HSE gives a Si dangling bond (backed by three N) with added Cl near the interface of SiO2 on Si3N4 (at a depth of 6.8 Å in amorphous Si3N4 from interface 1) (remark: one site in one model; a metastable level; the glass itself may hold the carrier; a lower structure may be missing; the passivant doesn't stay bonded at the defect; the defect moves or rebonds away from this site; this method missed its lab check) a defect level (+2/+1) above EV of a-Si3N4 of 0.94 eV.